rev-vdW-DF2 gives the TaSi<sub>2</sub>(10-12) slab with one W atom substituted at the Ta site 4.2 Å below its Si-terminated surface a distance from W to the nearest Ta of 3.19 Å.